Calculations on the reaction [C2H5S]* + Hf(NMe2)4 → NMe2* + [C2H5S]Hf(NMe2)3 (Hf(NMe2)4 = tetrakis(dimethylamido)hafnium) at a full inhibitor layer of diethyl disulfide (bound by Et2S2 → 2 C2H5S*; 2.7 per nm²), less one molecule per cell, on bare W(110) (1.48 nm² cell) with rev-vdW-DF2//r2SCAN+rVV10 (remark: not checked against measurements; an unconfirmed saddle) yield a transition-state energy relative to the separated reactants of 0.14 eV and a transition-state energy relative to the adsorbed state of 0.92 eV.
With r2SCAN+rVV10, we obtain for the reaction O-[C3H9Si]* + InCp → O-In* + [C3H9Si]C5H5 (InCp = (cyclopentadienyl)indium) at a full inhibitor layer of (dimethylamino)trimethylsilane (bound by SiMe3(NMe2) + H* → SiC3H9* + C2H7N; 2.5 per nm²), less one molecule per cell, on a-HfO$_{2}$ (6.7 OH/nm²) (1.19 nm² periodic slab model) (remark: not checked against measurements; one patch of a glass that a learned potential made) a transition-state energy relative to the separated reactants of 1.94 eV, a transition-state energy relative to the adsorbed state of 2.68 eV, an adsorbed-product state energy with respect to the isolated reactants of 0.94 eV and an overall reaction energy, separated reactants to separated products of 1.54 eV.